DFT results

When Zr3KTe6 [#148] is calculated with r2SCAN, from the elastic constants, the compressional wave speed in the polycrystal is 2.67 km/s, the vt (polycrystal) is 1.56 km/s and the elastic Debye temperature is 140 K.
When Ag2HgSnSe4 [Pc] is calculated with r2SCAN+rVV10, from the elastic constants, the compressional wave speed in the polycrystal is 3.13 km/s, the vt (polycrystal) is 1.31 km/s and the elastic Debye temperature is 144 K.